Simulation summary

Calculations on Pd<sub>5</sub>SnAs<sub>2</sub> (Immm) with r²SCAN yield a density of 9.800 g/cm³, a mean distance to the nearest neighbour of 2.518 Å, a lattice constant a of 3.860 Å, a lattice constant b of 5.825 Å, a lattice constant c of 12.07 Å and a mean distance from the Pd site to its first shell of neighbours of 2.810 Å.

With SG4, we obtain for PF<sub>3</sub> (Ama2) (under 2 GPa pressure) (remark: doubtful) a hole mass (harmonic mean over directions) of 5.687 m_e.

Calculations on MnNi3S4 (P-43m) with HSE (remark: doubtful: it includes the strain energy of another functional's geometry) yield a formation energy of -0.24 eV per atom.

Calculations on Pd4NiAgSn2 (Pmmm) with r²SCAN yield a formation energy of -0.30 eV per atom.